Relaxed structures from a DFT study of P on Si's site next to P on Si's site in ZrSiO4 (I41/amd)

They can include metastable forms, forms that only their symmetry keeps from distorting, and reference structures, such as a clean host or a free molecule. Many lattices were held, and may come from another functional. Learned potentials proposed many of the starting structures, and made any amorphous part.

A supercell with the defect (64 O, 2 P, 14 Si and 16 Zr atoms), relaxed in r2SCAN:
96
Lattice="6.6228 6.6228 5.988 -6.6228 -6.6228 5.988 6.6228 -6.6228 -5.988" pbc="T T T"
O 6.623 -6.204 -4.822
Si 6.623 -4.967 -3.768
O 5.402 -4.95 -2.694
O 7.843 -4.95 -2.694
Zr 3.321 -4.942 -2.255
O 3.301 -9.478 -1.831
O 3.305 -7.037 -1.83
O 3.274 -2.858 -1.81
O 9.971 -2.858 -1.81
O 6.623 -2.897 -1.203
Si 3.303 -8.259 -0.76
Zr 6.623 -4.932 -0.747
Si 3.308 -1.64 -0.733
Si 9.938 -1.64 -0.733
O 2.089 -4.98 -0.316
O 4.522 -4.945 -0.337
O 2.073 -8.261 0.295
O 4.521 -8.251 0.309
O 4.516 -1.666 0.351
O 8.73 -1.667 0.351
O 2.098 -1.622 0.353
O 11.148 -1.622 0.352
Zr 6.623 -1.538 0.677
Zr 0 -8.332 0.757
Si 3.316 -4.951 0.751
Zr 0 -1.667 0.776
O 6.623 0.359 1.014
O 0 -10.398 1.111
O 6.623 -6.138 1.13
O 0 -6.224 1.188
O 0.001 -3.794 1.249
O 6.623 -3.715 1.187
O 3.302 -6.17 1.817
O 3.311 -3.732 1.823
O 3.32 0.457 1.835
O 9.926 0.457 1.835
Zr 3.326 -8.246 2.239
Si 6.623 -4.94 2.234
Si 0 -5.021 2.308
Zr 3.285 -1.641 2.252
Zr 9.961 -1.641 2.252
O -1.22 -8.345 2.628
O 1.22 -8.345 2.628
O -1.221 -1.671 2.693
O 1.221 -1.671 2.693
P 6.623 2.658 2.719
O 5.435 -1.629 2.761
O 7.811 -1.629 2.761
O -1.234 -5.013 3.342
O 1.235 -5.014 3.342
O 5.405 -4.986 3.313
O 7.841 -4.986 3.313
O 5.441 1.786 3.321
O 7.804 1.786 3.321
Si 0 -8.335 3.691
P 6.623 -1.639 3.733
Zr 3.302 1.68 3.733
Zr -3.297 -4.959 3.754
Zr 3.297 -4.959 3.754
Si 0 -1.687 3.769
O -3.273 -7.049 4.179
O 3.273 -7.049 4.179
O 3.322 -2.855 4.157
O 3.319 -0.414 4.158
O 0 -7.092 4.703
O 6.623 -2.832 4.715
O 6.623 -0.463 4.739
O 0 -0.422 4.797
O 0 -2.875 4.864
O 6.623 3.744 5.032
Zr 6.623 -5.119 5.183
Si 3.321 -1.637 5.228
Zr 0 -5.075 5.356
Zr 6.623 1.651 5.361
O -4.544 -4.976 5.668
O 4.544 -4.977 5.668
O -2.115 -4.926 5.663
O 2.115 -4.926 5.663
O 4.534 1.643 5.672
O 2.101 1.678 5.651
O 2.102 -1.628 6.297
O 4.55 -1.639 6.283
Si -3.317 -4.951 6.741
Si 3.317 -4.952 6.741
Zr 0 -1.565 6.698
Si 3.307 1.672 6.739
O 0 -3.746 7.164
O -3.311 -3.727 7.81
O 3.311 -3.727 7.81
O 3.321 0.453 7.805
O 3.312 2.89 7.811
Zr 3.296 -1.624 8.227
O -1.252 -1.508 8.637
O 1.252 -1.509 8.636
Si 0 -1.869 9.672
O 0.001 -0.541 10.77

A supercell with the defect (64 O, 2 P, 14 Si and 16 Zr atoms), relaxed in HSE06:
96
Lattice="6.6228 6.6228 5.988 -6.6228 -6.6228 5.988 6.6228 -6.6228 -5.988" pbc="T T T"
O 6.623 -6.203 -4.827
Si 6.623 -4.968 -3.77
O 5.406 -4.952 -2.692
O 7.84 -4.952 -2.692
Zr 3.324 -4.939 -2.255
O 3.303 -9.474 -1.835
O 3.306 -7.039 -1.836
O 3.278 -2.855 -1.813
O 9.968 -2.855 -1.814
O 6.623 -2.898 -1.204
Si 3.302 -8.258 -0.761
Zr 6.623 -4.933 -0.746
Si 3.308 -1.639 -0.734
Si 9.938 -1.639 -0.734
O 2.092 -4.98 -0.318
O 4.52 -4.944 -0.342
O 2.076 -8.26 0.298
O 4.517 -8.249 0.312
O 4.513 -1.664 0.355
O 8.733 -1.664 0.354
O 2.101 -1.623 0.357
O 11.145 -1.623 0.357
Zr 6.623 -1.542 0.669
Zr 0 -8.334 0.758
Si 3.316 -4.95 0.752
Zr 0 -1.667 0.776
O 6.624 0.347 0.993
O 0 -10.402 1.106
O 6.623 -6.14 1.126
O 0 -6.222 1.185
O 0.001 -3.8 1.247
O 6.623 -3.724 1.179
O 3.305 -6.166 1.822
O 3.311 -3.734 1.827
O 3.318 0.462 1.84
O 9.928 0.462 1.84
Zr 3.33 -8.244 2.237
Si 6.623 -4.945 2.233
Si 0 -5.023 2.31
Zr 3.282 -1.639 2.253
Zr 9.963 -1.64 2.253
O -1.217 -8.346 2.62
O 1.217 -8.346 2.62
O -1.217 -1.672 2.689
O 1.217 -1.672 2.689
P 6.623 2.663 2.728
O 5.438 -1.628 2.759
O 7.808 -1.628 2.76
O -1.232 -5.015 3.346
O 1.233 -5.016 3.346
O 5.409 -4.987 3.317
O 7.837 -4.987 3.317
O 5.443 1.795 3.334
O 7.802 1.796 3.335
Si 0 -8.339 3.686
P 6.623 -1.635 3.733
Zr 3.299 1.684 3.733
Zr -3.295 -4.958 3.756
Zr 3.295 -4.958 3.756
Si 0 -1.686 3.77
O -3.277 -7.052 4.174
O 3.277 -7.052 4.174
O 3.32 -2.851 4.152
O 3.317 -0.416 4.152
O 0 -7.099 4.7
O 6.623 -2.824 4.718
O 6.623 -0.462 4.742
O 0 -0.426 4.802
O 0 -2.87 4.87
O 6.623 3.747 5.036
Zr 6.623 -5.124 5.18
Si 3.321 -1.635 5.227
Zr 0 -5.083 5.36
Zr 6.623 1.655 5.369
O 2.103 1.679 5.646
O -4.541 -4.977 5.663
O 4.541 -4.977 5.663
O -2.118 -4.929 5.661
O 2.118 -4.928 5.661
O 4.531 1.643 5.67
O 2.106 -1.627 6.3
O 4.547 -1.638 6.286
Si -3.318 -4.952 6.741
Si 3.318 -4.951 6.741
Zr 0 -1.569 6.696
Si 3.306 1.673 6.74
O -0.001 -3.751 7.172
O -3.312 -3.73 7.814
O 3.312 -3.73 7.814
O 3.318 0.457 7.809
O 3.311 2.888 7.816
Zr 3.293 -1.622 8.225
O -1.25 -1.517 8.629
O 1.25 -1.517 8.629
Si 0 -1.869 9.671
O 0 -0.545 10.772

A supercell with the defect (64 O, 2 P, 14 Si and 16 Zr atoms), relaxed in PBEsol:
96
Lattice="6.6228 6.6228 5.988 -6.6228 -6.6228 5.988 6.6228 -6.6228 -5.988" pbc="T T T"
O 6.623 -6.206 -4.831
Si 6.623 -4.965 -3.768
O 5.4 -4.947 -2.683
O 7.846 -4.948 -2.682
Zr 3.319 -4.944 -2.254
O 3.302 -9.482 -1.842
O 3.305 -7.036 -1.84
O 3.275 -2.861 -1.821
O 9.972 -2.861 -1.821
O 6.623 -2.898 -1.19
Si 3.304 -8.261 -0.759
Zr 6.623 -4.933 -0.747
Si 3.308 -1.64 -0.733
Si 9.939 -1.64 -0.733
O 2.087 -4.981 -0.329
O 4.525 -4.947 -0.349
O 2.071 -8.263 0.307
O 4.525 -8.253 0.322
O 4.518 -1.665 0.363
O 8.727 -1.665 0.363
O 2.094 -1.623 0.363
O 11.152 -1.623 0.364
Zr 6.623 -1.532 0.676
Zr 0 -8.328 0.755
Si 3.316 -4.951 0.751
Zr 0 -1.665 0.779
O 6.623 0.366 1.01
O 0 -10.395 1.097
O 6.623 -6.141 1.12
O 0 -6.226 1.175
O 0.001 -3.79 1.236
O 6.623 -3.71 1.173
O 3.3 -6.173 1.828
O 3.312 -3.73 1.834
O 3.318 0.453 1.846
O 9.927 0.453 1.846
Zr 3.326 -8.249 2.239
Si 6.623 -4.938 2.232
Si 0 -5.02 2.305
Zr 3.286 -1.642 2.254
Zr 9.96 -1.642 2.254
O -1.223 -8.345 2.616
O 1.223 -8.345 2.616
O -1.223 -1.672 2.683
O 1.223 -1.672 2.683
O 5.431 -1.63 2.748
O 7.815 -1.63 2.749
P 6.623 2.665 2.721
O 5.403 -4.985 3.323
O 7.843 -4.985 3.323
O 5.438 1.779 3.333
O 7.807 1.779 3.333
O -1.237 -5.013 3.351
O 1.237 -5.013 3.352
Si 0 -8.336 3.691
P 6.623 -1.641 3.733
Zr 3.304 1.679 3.734
Zr -3.298 -4.961 3.753
Zr 3.298 -4.961 3.753
Si 0 -1.688 3.771
O 3.321 -2.859 4.146
O 3.318 -0.413 4.148
O -3.274 -7.047 4.167
O 3.274 -7.047 4.167
O -0.001 -7.088 4.712
O 6.622 -2.838 4.727
O 6.623 -0.461 4.752
O 0 -0.42 4.808
O 0 -2.88 4.877
O 6.623 3.744 5.035
Zr 6.623 -5.113 5.185
Si 3.319 -1.638 5.229
Zr 0 -5.073 5.35
Zr 6.623 1.653 5.354
O 2.098 1.677 5.639
O -4.547 -4.976 5.657
O 4.548 -4.976 5.657
O -2.112 -4.927 5.652
O 2.112 -4.927 5.651
O 4.536 1.642 5.66
O 2.098 -1.63 6.309
O 4.552 -1.64 6.295
Si -3.317 -4.953 6.74
Si 3.317 -4.953 6.74
Zr 0 -1.567 6.702
Si 3.307 1.672 6.739
O 0 -3.744 7.153
O -3.309 -3.726 7.821
O 3.309 -3.726 7.821
O 3.322 0.449 7.816
O 3.311 2.892 7.822
Zr 3.297 -1.626 8.227
O -1.253 -1.504 8.626
O 1.253 -1.504 8.626
Si 0 -1.857 9.675
O 0 -0.535 10.782

A supercell with the defect (64 O, 2 P, 14 Si and 16 Zr atoms), relaxed in RPBE:
96
Lattice="6.6228 6.6228 5.988 -6.6228 -6.6228 5.988 6.6228 -6.6228 -5.988" pbc="T T T"
O 6.623 -6.211 -4.821
Si 6.623 -4.966 -3.768
O 5.396 -4.948 -2.692
O 7.85 -4.949 -2.692
Zr 3.319 -4.941 -2.256
O 3.299 -9.484 -1.833
O 3.306 -7.03 -1.832
O 3.269 -2.864 -1.812
O 9.978 -2.864 -1.812
O 6.623 -2.9 -1.196
Si 3.303 -8.259 -0.759
Zr 6.623 -4.93 -0.746
Si 3.308 -1.639 -0.733
Si 9.938 -1.639 -0.733
O 2.082 -4.981 -0.322
O 4.529 -4.944 -0.34
O 2.067 -8.26 0.298
O 4.528 -8.254 0.312
O 4.522 -1.668 0.354
O 8.723 -1.669 0.354
O 2.09 -1.618 0.354
O 11.155 -1.618 0.354
Si 3.315 -4.95 0.75
Zr 6.623 -1.526 0.681
Zr 0 -8.333 0.758
Zr 0 -1.668 0.78
O 6.623 0.37 1.03
O 0 -10.393 1.106
O 6.623 -6.142 1.127
O 0 -6.231 1.187
O 0.001 -3.787 1.246
O 6.623 -3.703 1.185
O 3.299 -6.176 1.817
O 3.309 -3.725 1.824
O 3.321 0.451 1.835
O 9.924 0.451 1.835
Zr 3.326 -8.246 2.239
Si 6.623 -4.936 2.232
Si 0 -5.021 2.307
Zr 3.284 -1.64 2.252
Zr 9.962 -1.64 2.252
O -1.227 -8.347 2.628
O 1.227 -8.347 2.629
O -1.227 -1.673 2.691
O 1.227 -1.673 2.692
P 6.623 2.659 2.719
O 5.427 -1.626 2.753
O 7.819 -1.626 2.754
O -1.241 -5.012 3.344
O 1.241 -5.012 3.344
O 5.398 -4.987 3.313
O 7.848 -4.987 3.314
O 5.435 1.763 3.312
O 7.81 1.763 3.312
Si 0 -8.335 3.694
P 6.623 -1.642 3.733
Zr 3.304 1.681 3.732
Zr -3.297 -4.958 3.753
Zr 3.297 -4.958 3.753
Si 0 -1.689 3.771
O -3.268 -7.042 4.177
O 3.268 -7.042 4.177
O 3.325 -2.861 4.154
O 3.317 -0.407 4.156
O -0.001 -7.082 4.707
O 6.622 -2.845 4.719
O 6.623 -0.458 4.748
O 0 -0.416 4.798
O 0 -2.886 4.864
O 6.623 3.738 5.031
Zr 6.623 -5.121 5.183
Si 3.32 -1.636 5.229
Zr 0 -5.073 5.356
Zr 6.623 1.647 5.357
O 2.094 1.679 5.648
O -4.552 -4.974 5.665
O 4.552 -4.974 5.665
O -2.109 -4.921 5.661
O 2.109 -4.921 5.661
O 4.541 1.642 5.667
O 2.095 -1.631 6.299
O 4.556 -1.637 6.287
Si -3.318 -4.951 6.74
Si 3.318 -4.951 6.74
Zr 0 -1.566 6.698
Si 3.308 1.673 6.738
O 0 -3.738 7.151
O -3.312 -3.72 7.812
O 3.311 -3.72 7.812
O 3.323 0.447 7.805
O 3.313 2.897 7.812
Zr 3.297 -1.623 8.227
O -1.257 -1.501 8.638
O 1.257 -1.501 8.638
Si 0 -1.865 9.674
O 0 -0.536 10.774
